Q: What does r2SCAN give for a neutral Cd-site vacancy (VCd) in Li$_2$CdPb in No. 225 (Cd-rich conditions)?
A: The E$_f$ is 0.50 eV.

Q: What does r2SCAN give for a neutral Al-site vacancy (VAl) in Au$_4$Al in No. 198 (Al-rich conditions)?
A: The E$_f$ is 1.75 eV.

Q: What does r2SCAN give for a neutral N-site vacancy (VN) in strontium dinitrate in No. 205 (N-rich conditions)?
A: The E$_f$ is 2.77 eV.

Q: What does r2SCAN give for a neutral Se-site vacancy (VSe) in chalcopyrite silver aluminium diselenide (Se-rich conditions)?
A: The E$_f$ is 2.94 eV.

Task: estimate the r2SCAN result for a neutral S-site vacancy (VS) in nickel cobalt sulphide in No. 227 (S-rich conditions).
Answer: E$_f$ 2.72 eV

Task: estimate the r2SCAN result for a neutral Ge vacancy in SnGeO4 in I41md (Ge-rich).
Answer: E$_f$ 11.27 eV

Task: estimate the r2SCAN result for a neutral Ba-site vacancy (VBa) in orthorhombic BaCu$_2$Se$_2$ (Ba-rich conditions).
Answer: E$_f$ 4.21 eV

Q: What does r2SCAN+rVV10 give for a neutral Ag-site vacancy (VAg) in AgMg$_2$AlTe$_4$ in No. 121 (Ag-rich conditions)?
A: The E$_f$ is 1.13 eV.